Simulation summary

AMSET without the carriers' screening of phonons (r2SCAN's bands fitted to HSE06's, with spin-orbit coupling) gives Mo4SiO8 (space group F-43m) (temperature: 900, bands: hse06, carriers: electrons, doping: 19) a thermoelectric power from AMSET for 10¹⁹ electrons/cm³ at 900 K of -509 μV/K, an n-type PF_max at 900 K calculated with AMSET of 14.0 μW/(cm K²), a maximum n-type power factor along the best axis at 900 K (AMSET) of 14.0 μW/(cm K²), an n-type power factor anisotropy at 900 K (AMSET, best-axis peak over worst-axis value at the same doping) of 1.0 and a zT_max (n-type, 900 K, assumed κ_lat) of 0.87.
AMSET without the carriers' screening of phonons (r2SCAN's bands fitted to HSE06's, with spin-orbit coupling) predicts that BaCu2O2 (space group I41/amd) (temperature: 900, bands: hse06, carriers: electrons, doping: 19) has a thermoelectric power from AMSET for 10¹⁹ electrons/cm³ at 900 K of -335 μV/K, an n-type PF_max at 900 K calculated with AMSET of 3.1 μW/(cm K²), a maximum n-type power factor along the best axis at 900 K (AMSET) of 3.9 μW/(cm K²), an n-type power factor anisotropy at 900 K (AMSET, best-axis peak over worst-axis value at the same doping) of 2.5 and a zT_max (n-type, 900 K, assumed κ_lat) of 0.22.
AMSET without the carriers' screening of phonons (r2SCAN's bands fitted to HSE06's, with spin-orbit coupling) gives CsGe7P15 (space group R3m) (temperature: 900, bands: hse06, carriers: electrons, doping: 19) a thermoelectric power from AMSET for 10¹⁹ electrons/cm³ at 900 K of -457 μV/K, an n-type PF_max at 900 K calculated with AMSET of 40.8 μW/(cm K²), a maximum n-type power factor along the best axis at 900 K (AMSET) of 49.0 μW/(cm K²), an n-type power factor anisotropy at 900 K (AMSET, best-axis peak over worst-axis value at the same doping) of 1.3 and a zT_max (n-type, 900 K, assumed κ_lat) of 1.88.
AMSET without the carriers' screening of phonons (r2SCAN's bands fitted to HSE06's, with spin-orbit coupling) predicts that pyrite-type zinc diselenide (space group Pa-3) (temperature: 900, bands: hse06, carriers: electrons, doping: 19) has a thermoelectric power from AMSET for 10¹⁹ electrons/cm³ at 900 K of -501 μV/K, an n-type PF_max at 900 K calculated with AMSET of 20.3 μW/(cm K²), a maximum n-type power factor along the best axis at 900 K (AMSET) of 20.3 μW/(cm K²), an n-type power factor anisotropy at 900 K (AMSET, best-axis peak over worst-axis value at the same doping) of 1.0 and a zT_max (n-type, 900 K, assumed κ_lat) of 1.16.
AMSET without the carriers' screening of phonons (r2SCAN's bands fitted to HSE06's, with spin-orbit coupling) gives CsBaBiUO7 (space group Imma) (temperature: 900, bands: hse06, carriers: electrons, doping: 19) a thermoelectric power from AMSET for 10¹⁹ electrons/cm³ at 900 K of -544 μV/K, an n-type PF_max at 900 K calculated with AMSET of 2.2 μW/(cm K²), a maximum n-type power factor along the best axis at 900 K (AMSET) of 6.6 μW/(cm K²), an n-type power factor anisotropy at 900 K (AMSET, best-axis peak over worst-axis value at the same doping) of 1000 and a zT_max (n-type, 900 K, assumed κ_lat) of 0.18.
AMSET without the carriers' screening of phonons (r2SCAN's bands fitted to HSE06's, with spin-orbit coupling) gives SnGeTe2 (space group R3m) a thermoelectric power from AMSET for 10¹⁹ electrons/cm³ at 900 K of -123 μV/K, an electron POP scattering rate at 900 K (undoped crystal) of 60.7 per ps, a polar optical phonon (POP) fraction of intrinsic electron scattering at 900 K of 63 % and an AMSET n-type conductivity at 900 K for n = 10¹⁹ cm⁻³ of 194 S/cm.
AMSET without the carriers' screening of phonons (r2SCAN's bands fitted to HSE06's, with spin-orbit coupling) predicts that CsCu3O2 (space group P-3m1) (temperature: 900, bands: hse06, carriers: electrons, doping: 19) has a thermoelectric power from AMSET for 10¹⁹ electrons/cm³ at 900 K of -548 μV/K, an n-type PF_max at 900 K calculated with AMSET of 7.4 μW/(cm K²), a maximum n-type power factor along the best axis at 900 K (AMSET) of 8.1 μW/(cm K²), an n-type power factor anisotropy at 900 K (AMSET, best-axis peak over worst-axis value at the same doping) of 1.1 and a zT_max (n-type, 900 K, assumed κ_lat) of 0.51.
AMSET without the carriers' screening of phonons (r2SCAN's bands fitted to HSE06's, with spin-orbit coupling) predicts that Nb2Co2InBi (space group I-42d) (temperature: 900, bands: hse06, carriers: electrons, doping: 19) has a thermoelectric power from AMSET for 10¹⁹ electrons/cm³ at 900 K of -527 μV/K, an n-type PF_max at 900 K calculated with AMSET of 56.8 μW/(cm K²), a maximum n-type power factor along the best axis at 900 K (AMSET) of 68.5 μW/(cm K²), an n-type power factor anisotropy at 900 K (AMSET, best-axis peak over worst-axis value at the same doping) of 2.0 and a zT_max (n-type, 900 K, assumed κ_lat) of 2.00.
AMSET without the carriers' screening of phonons (r2SCAN's bands fitted to HSE06's, with spin-orbit coupling) predicts that zinc antimonite (space group P42/mbc) (temperature: 900, bands: hse06, carriers: electrons, doping: 19) has a thermoelectric power from AMSET for 10¹⁹ electrons/cm³ at 900 K of -544 μV/K, an n-type PF_max at 900 K calculated with AMSET of 4.5 μW/(cm K²), a maximum n-type power factor along the best axis at 900 K (AMSET) of 11.3 μW/(cm K²), an n-type power factor anisotropy at 900 K (AMSET, best-axis peak over worst-axis value at the same doping) of 9.6 and a zT_max (n-type, 900 K, assumed κ_lat) of 0.32.
AMSET without the carriers' screening of phonons (r2SCAN's bands fitted to HSE06's, with spin-orbit coupling) gives Cs2VSbO6 (space group Pnma) (temperature: 900, bands: hse06, carriers: electrons, doping: 19) a thermoelectric power from AMSET for 10¹⁹ electrons/cm³ at 900 K of -522 μV/K, an n-type PF_max at 900 K calculated with AMSET of 1.5 μW/(cm K²), a maximum n-type power factor along the best axis at 900 K (AMSET) of 4.5 μW/(cm K²), an n-type power factor anisotropy at 900 K (AMSET, best-axis peak over worst-axis value at the same doping) of 1000 and a zT_max (n-type, 900 K, assumed κ_lat) of 0.13.
AMSET without the carriers' screening of phonons (r2SCAN's bands fitted to HSE06's, with spin-orbit coupling) gives Pb2SeS (space group R-3m) (temperature: 900, bands: hse06, carriers: electrons, doping: 19) a thermoelectric power from AMSET for 10¹⁹ electrons/cm³ at 900 K of -203 μV/K, an n-type PF_max at 900 K calculated with AMSET of 15.7 μW/(cm K²), a maximum n-type power factor along the best axis at 900 K (AMSET) of 15.7 μW/(cm K²), an n-type power factor anisotropy at 900 K (AMSET, best-axis peak over worst-axis value at the same doping) of 1.0 and a zT_max (n-type, 900 K, assumed κ_lat) of 0.64.
AMSET without the carriers' screening of phonons (r2SCAN's bands fitted to HSE06's, with spin-orbit coupling) gives tetragonal scheelite BVO (temperature: 900, bands: hse06, carriers: electrons, doping: 19) a thermoelectric power from AMSET for 10¹⁹ electrons/cm³ at 900 K of -582 μV/K, an n-type PF_max at 900 K calculated with AMSET of 4.9 μW/(cm K²), a maximum n-type power factor along the best axis at 900 K (AMSET) of 6.0 μW/(cm K²), an n-type power factor anisotropy at 900 K (AMSET, best-axis peak over worst-axis value at the same doping) of 2.1 and a zT_max (n-type, 900 K, assumed κ_lat) of 0.38.
AMSET without the carriers' screening of phonons (r2SCAN's bands fitted to HSE06's, with spin-orbit coupling) predicts that Hg3Zn4Se7 (space group P63) (temperature: 900, bands: hse06, carriers: electrons, doping: 19) has a thermoelectric power from AMSET for 10¹⁹ electrons/cm³ at 900 K of -164 μV/K, an n-type PF_max at 900 K calculated with AMSET of 4.3 μW/(cm K²), a maximum n-type power factor along the best axis at 900 K (AMSET) of 4.7 μW/(cm K²), an n-type power factor anisotropy at 900 K (AMSET, best-axis peak over worst-axis value at the same doping) of 1.2 and a zT_max (n-type, 900 K, assumed κ_lat) of 0.30.
AMSET without the carriers' screening of phonons (r2SCAN's bands fitted to HSE06's, with spin-orbit coupling) gives YAgCu4O8 (space group I-4) (temperature: 900, bands: hse06, carriers: electrons, doping: 19) a thermoelectric power from AMSET for 10¹⁹ electrons/cm³ at 900 K of -534 μV/K, an n-type PF_max at 900 K calculated with AMSET of 12.6 μW/(cm K²), a maximum n-type power factor along the best axis at 900 K (AMSET) of 13.8 μW/(cm K²), an n-type power factor anisotropy at 900 K (AMSET, best-axis peak over worst-axis value at the same doping) of 1.4 and a zT_max (n-type, 900 K, assumed κ_lat) of 0.88.
AMSET without the carriers' screening of phonons (r2SCAN's bands fitted to HSE06's, with spin-orbit coupling) predicts that Sr4PtBi2 (space group I-42d) (temperature: 900, bands: hse06, carriers: electrons, doping: 19) has a thermoelectric power from AMSET for 10¹⁹ electrons/cm³ at 900 K of -395 μV/K, an n-type PF_max at 900 K calculated with AMSET of 12.0 μW/(cm K²), a maximum n-type power factor along the best axis at 900 K (AMSET) of 22.1 μW/(cm K²), an n-type power factor anisotropy at 900 K (AMSET, best-axis peak over worst-axis value at the same doping) of 3.2 and a zT_max (n-type, 900 K, assumed κ_lat) of 0.88.
AMSET without the carriers' screening of phonons (r2SCAN's bands fitted to HSE06's, with spin-orbit coupling) predicts that Ag3TaSe4 (space group P-43m) (temperature: 900, bands: hse06, carriers: electrons, doping: 19) has a thermoelectric power from AMSET for 10¹⁹ electrons/cm³ at 900 K of -546 μV/K, an n-type PF_max at 900 K calculated with AMSET of 8.3 μW/(cm K²), a maximum n-type power factor along the best axis at 900 K (AMSET) of 8.3 μW/(cm K²), an n-type power factor anisotropy at 900 K (AMSET, best-axis peak over worst-axis value at the same doping) of 1.0 and a zT_max (n-type, 900 K, assumed κ_lat) of 0.66.
AMSET without the carriers' screening of phonons (r2SCAN's bands fitted to HSE06's, with spin-orbit coupling) predicts that copper tungsten selenide (space group I-42m) (temperature: 900, bands: hse06, carriers: electrons, doping: 19) has a thermoelectric power from AMSET for 10¹⁹ electrons/cm³ at 900 K of -619 μV/K, an n-type PF_max at 900 K calculated with AMSET of 9.8 μW/(cm K²), a maximum n-type power factor along the best axis at 900 K (AMSET) of 12.6 μW/(cm K²), an n-type power factor anisotropy at 900 K (AMSET, best-axis peak over worst-axis value at the same doping) of 2.9 and a zT_max (n-type, 900 K, assumed κ_lat) of 0.74.
AMSET without the carriers' screening of phonons (r2SCAN's bands fitted to HSE06's, with spin-orbit coupling) predicts that NaCu3O2 (space group Ibam) (temperature: 900, bands: hse06, carriers: electrons, doping: 19) has a thermoelectric power from AMSET for 10¹⁹ electrons/cm³ at 900 K of -497 μV/K, an n-type PF_max at 900 K calculated with AMSET of 10.1 μW/(cm K²), a maximum n-type power factor along the best axis at 900 K (AMSET) of 12.8 μW/(cm K²), an n-type power factor anisotropy at 900 K (AMSET, best-axis peak over worst-axis value at the same doping) of 1.9 and a zT_max (n-type, 900 K, assumed κ_lat) of 0.55.
AMSET without the carriers' screening of phonons (r2SCAN's bands fitted to HSE06's, with spin-orbit coupling) predicts that vanadium(V) oxide (space group Cc) (temperature: 900, bands: hse06, carriers: electrons, doping: 19) has a thermoelectric power from AMSET for 10¹⁹ electrons/cm³ at 900 K of -466 μV/K, an n-type PF_max at 900 K calculated with AMSET of 2.3 μW/(cm K²), a maximum n-type power factor along the best axis at 900 K (AMSET) of 4.6 μW/(cm K²), an n-type power factor anisotropy at 900 K (AMSET, best-axis peak over worst-axis value at the same doping) of 4.8 and a zT_max (n-type, 900 K, assumed κ_lat) of 0.19.
AMSET without the carriers' screening of phonons (r2SCAN's bands fitted to HSE06's, with spin-orbit coupling) gives Ra2YBiO6 (space group Fm-3m) (temperature: 900, bands: hse06, carriers: electrons, doping: 19) a thermoelectric power from AMSET for 10¹⁹ electrons/cm³ at 900 K of -411 μV/K, an n-type PF_max at 900 K calculated with AMSET of 4.1 μW/(cm K²), a maximum n-type power factor along the best axis at 900 K (AMSET) of 4.1 μW/(cm K²), an n-type power factor anisotropy at 900 K (AMSET, best-axis peak over worst-axis value at the same doping) of 1.0 and a zT_max (n-type, 900 K, assumed κ_lat) of 0.31.
AMSET, without screening, in r2SCAN with spin-orbit coupling predicts that LuCuZnAs2 (space group P3m1) (temperature: 900, carriers: electrons, doping: 19) has a thermoelectric power from AMSET for 10¹⁹ electrons/cm³ at 900 K of -260 μV/K.
AMSET without the carriers' screening of phonons (r2SCAN's bands fitted to HSE06's, with spin-orbit coupling) predicts that PbCu2O2 (space group C2/c) (temperature: 900, bands: hse06, carriers: electrons, doping: 19) has a thermoelectric power from AMSET for 10¹⁹ electrons/cm³ at 900 K of -339 μV/K, an n-type PF_max at 900 K calculated with AMSET of 4.6 μW/(cm K²), a maximum n-type power factor along the best axis at 900 K (AMSET) of 6.4 μW/(cm K²), an n-type power factor anisotropy at 900 K (AMSET, best-axis peak over worst-axis value at the same doping) of 2.3 and a zT_max (n-type, 900 K, assumed κ_lat) of 0.32.
AMSET without the carriers' screening of phonons (r2SCAN's bands fitted to HSE06's, with spin-orbit coupling) predicts that Zn3Sb2Se6 (space group I-43m) (temperature: 900, bands: hse06, carriers: electrons, doping: 19) has a thermoelectric power from AMSET for 10¹⁹ electrons/cm³ at 900 K of -477 μV/K, an n-type PF_max at 900 K calculated with AMSET of 5.5 μW/(cm K²), a maximum n-type power factor along the best axis at 900 K (AMSET) of 5.5 μW/(cm K²), an n-type power factor anisotropy at 900 K (AMSET, best-axis peak over worst-axis value at the same doping) of 1.0 and a zT_max (n-type, 900 K, assumed κ_lat) of 0.43.
AMSET without the carriers' screening of phonons (r2SCAN's bands fitted to HSE06's, with spin-orbit coupling) predicts that Cu2CdSiTeS3 (space group Cm) has a thermoelectric power from AMSET for 10¹⁹ electrons/cm³ at 900 K of -262 μV/K and an electron POP scattering rate at 900 K (undoped crystal) of 108.3 per ps.